[r2SCAN] monoclinic O2Zr, Ge_Zr–Al_Zr center, charge state -1 (remark: such values missed their lab check, which had only other elements): Zr 3d E_B(defective) − E_B(pristine) in the initial-state picture for an atom 3.0 Å from the defect centre = -0.38 eV, Zr 3d E_B(defective) − E_B(pristine) in the initial-state picture for an atom 3.9 Å from the defect centre = -0.41 eV, Zr 3d E_B(defective) − E_B(pristine) in the initial-state picture for an atom 4.1 Å from the defect centre = -0.25 eV